First-principles data

1. rhombohedral V6Mo intermetallic (R-3), (11-20)-oriented surface, 5.6 Å thin film: HSE06 hybrid DFT (remark: doubtful: it includes the strain energy of another functional's geometry) specific surface energy 3.18 J/m²
2. orthorhombic nickel germanide (Ni5Ge) (Cmme), (110)-oriented surface, 6.0 Å thin film: BEEF-vdW (remark: doubtful: it includes the strain energy of another functional's geometry) specific surface energy 1.63 J/m²
3. TaMo7 (R-3m), (10-10) surface, 5.1 Å film: HSE06 hybrid DFT (remark: doubtful: it includes the strain energy of another functional's geometry) specific surface energy 3.32 J/m²
4. monoclinic In3SbS6(010) (P21/m), 5.8 Å thin film: DFT (PBEsol) specific surface energy 0.64 J/m²
5. cubic scandium iridium boride (Sc2Ir6B) (Fm-3m), (111)-oriented surface, 4.6 Å thin film: PET-OMAD-S (machine-learned potential) specific surface energy 2.42 J/m²
6. monoclinic La3PtCu intermetallic (C2/m), (010)-oriented surface, 6.1 Å thin film: HSE06 hybrid DFT (remark: doubtful: it includes the strain energy of another functional's geometry) specific surface energy 0.98 J/m²
7. orthorhombic MgLa2Co2 intermetallic (Immm), (010)-oriented surface, 5.7 Å thin film: r2SCAN meta-GGA specific surface energy 0.81 J/m²
8. ZrNiBi (F-43m), (110) surface, 6.6 Å film: HSE06 hybrid DFT (remark: doubtful: it includes the strain energy of another functional's geometry) specific surface energy 1.06 J/m²
9. tetragonal TaW5Mo4 intermetallic (P4/mmm), (110)-oriented surface, 6.7 Å thin film: BEEF-vdW (remark: doubtful: it includes the strain energy of another functional's geometry) specific surface energy 3.28 J/m²
10. hexagonal Mg4IrPtAl2 intermetallic (P-6m2), (11-20)-oriented surface, 10.8 Å thin film: rev-vdW-DF2 (remark: doubtful: it includes the strain energy of another functional's geometry) specific surface energy 1.40 J/m²
11. orthorhombic Ti3TaW4 intermetallic (Cmm2), (100)-oriented surface, 7.9 Å thin film: HISS (remark: doubtful: it includes the strain energy of another functional's geometry) specific surface energy 3.11 J/m²
12. hexagonal Ag3CuIn3 intermetallic (P63/mmc), (10-11)-oriented surface, 7.6 Å thin film: HSEsol (remark: doubtful: it includes the strain energy of another functional's geometry) specific surface energy 0.84 J/m²
13. Y2PtSi (P21/m), (001) surface, 14.6 Å film: DFT (PBEsol) specific surface energy 1.34 J/m²
14. tetragonal titanium gallium nitride (Ti3GaN) (P4/mbm), (101)-oriented surface, 13.5 Å thin film: DFT-LDA (remark: doubtful: it includes the strain energy of another functional's geometry) specific surface energy 2.62 J/m²
15. tetragonal ZrAu intermetallic (P4/nmm), (101)-oriented surface, 12.2 Å thin film: r2SCAN+SOC (remark: doubtful: it includes the strain energy of another functional's geometry) specific surface energy 1.99 J/m²
16. hexagonal rhenium trioxide (ReO3) (P6/mmm), (10-10)-oriented surface, 15.4 Å thin film: HSE12s+SOC (remark: doubtful: it includes the strain energy of another functional's geometry) specific surface energy 1.24 J/m²
17. tetragonal Ag2Cu3 intermetallic (P4/mmm), (100)-oriented surface, 6.9 Å thin film: DFT (PBEsol) specific surface energy 1.50 J/m²
18. orthorhombic strontium calcium indium nitride (SrCaInN) (Cmcm), (001)-oriented surface, 4.9 Å thin film: PET-MAD-S 1.6 (machine-learned potential) specific surface energy 0.62 J/m²
19. orthorhombic Sc2Co2Zn intermetallic (Immm), (100)-oriented surface, 7.9 Å thin film: vdW-DF2 (remark: doubtful: it includes the strain energy of another functional's geometry) specific surface energy 1.55 J/m²
20. trigonal LaYGa2Al2 intermetallic (P-3m1), (11-20)-oriented surface, 8.6 Å thin film: DFT-LDA (remark: doubtful: it includes the strain energy of another functional's geometry) specific surface energy 1.43 J/m²
21. orthorhombic InGa2P2Sb(010) (Imm2), 4.1 Å thin film: r2SCAN+rVV10 specific surface energy 0.64 J/m²
22. tetragonal strontium technetium oxide (Sr2TcO4) (I4/mmm), (001)-oriented surface, 12.8 Å thin film: DFT (PBEsol) specific surface energy 0.79 J/m²
23. monoclinic scandium iron telluride (Sc4FeTe) (C2/c), (001)-oriented surface, 5.1 Å thin film: optPBE-vdW (remark: doubtful: it includes the strain energy of another functional's geometry) specific surface energy 1.14 J/m²
24. Al2NP (Cm), (010) surface, 5.2 Å film: r2SCAN meta-GGA specific surface energy 1.21 J/m²